First-principles data

DFT (r2SCAN) run on hexagonal lanthana, La-site Y complexed with La-site Al, charge 0, C1 but nearly Cs symmetry, local vibrational mode: the 2nd highest of 4, mostly of atoms other than the defect's Al (remark: its lab check passed, but had no case like this) finished: change in harmonic vibrational frequency on ¹⁸O labelling of one ¹⁶O lying 1.80 Å from the Al of the defect = -20.6 cm⁻¹
DFT (r2SCAN) run on wurtzite gallium(III) nitride (P6_3mc, #186), native N interstitial complexed with Ga-site B, charge +2, Cs symmetry, local vibrational mode: the 11th highest of 11, in a phonon gap (remark: its lab check passed, but had no case like this) finished: harmonic ¹⁴N → ¹⁵N isotope shift for the defect N atom = -2.7 cm⁻¹, Δω_harm (¹¹B→¹⁰B at defect B) = 1.7 cm⁻¹